r2SCAN+SOC gives a neutral N interstitial in Hf3ZrN2 (P-3m1) (36-atom cell, from the pure elements) (remark: doubtful: it includes the strain energy of another functional's geometry) an energy of formation of -3.57 eV. WC predicts that a neutral Al antisite on the Ni site (Al_Ni) in Heusler AlHfNi₂ (#225) (32-atom host supercell) has a N(E) within ~0.4 eV of EF of 0.633 states/eV per atom. WC gives the (110) surface of Cs2LuAgF6 (Fm-3m) (12.9 Å film) a VBM depth below vacuum of 5.79 eV. DFT-PBEsol gives the (100) AsSU surface (#139) (slab thickness = 3.8 Å) an E_vac − EF of 4.56 eV. DFT-HSE06 gives a Te dopant on a Se site (Te_Se) in Mg₂SSe₂Zn (#36) (site fraction 1/16) a lattice parameter a of 12.41 Å, a lattice parameter b of 7.107 Å, a c of 6.608 Å, a ⟨d⟩ from the doped site to its 4 NNs of 2.716 Å and a ΔV_atom/V_atom of 1.004 %. PET-OMAD-S (machine-learned potential) gives Ba₂HfSe₄ (#139) a V/N of 30.2 Å³/atom. DFT-HSE06 predicts that a Hf dopant on a Zr site (Hf_Zr) (14-fold site) in MgNZr₆ (#2) (site fraction 1/18) has a N(E) within ~0.4 eV of EF of 0.630 states/eV per atom. PBEsol+DMFT predicts that the (100) CoNi₄Pd₃ surface (#139) (slab thickness = 3.7 Å) has a largest screened d-shell local moment in the paramagnetic phase of 1.882 μB and a max. d-shell μ_inst of 1.956 μB. mBJ gives a S dopant on a Te site (S_Te) (site 4 of 5) in Cd₃Hg₃SeTe₅ (#8) (with 10% sulfur) a calculated widest DOS gap near the Fermi level EF of 0.590 eV and a calculated energy of the lowest unoccupied state relative to the highest occupied state of 0.590 eV. DFT-r2SCAN predicts that a neutral Pt vacancy (V_Pt) in FeIr₆Pt (#123) (32-atom host supercell) has a N(E) within ~0.4 eV of EF of 1.059 states/eV per atom, a spin polarization near the Fermi level of 11.12 % and a maximum atom-resolved spin moment of 3.316 μB. optPBE-vdW gives AlBr₆GaPb (#146) an electron band mass of 0.50 m₀. DFT-r2SCAN predicts that a P dopant on an As site (P_As) (9-fold site) in As₄Co₆Hf (#187) (site fraction 1/12) has a N(E) within ~0.4 eV of EF of 0.720 states/eV per atom. DFT-PBEsol predicts that Ge₂NiSr₂ (#12) has a N(E) within ~0.2 eV of EF of 0.650 states/eV per atom. DFT-PBEsol gives the (110) AlFe₂ surface (#141) (slab thickness = 7.6 Å) a magnetic moment per atom of 1.46 μB per atom. DFT-PBEsol predicts that a film, in (110) orientation, of AuSc (~14 Å thick, outermost Sc replaced by Ti) has a magnetic moment per atom of 0.31 μB per atom. DFT-r2SCAN gives Co₄Fe₃Ni₄Pd₄Pt₅ (#107) a N(E) within ~0.4 eV of EF of 0.926 states/eV per atom, a spin polarization near the Fermi level of -53.94 % and a maximum atom-resolved spin moment of 3.158 μB.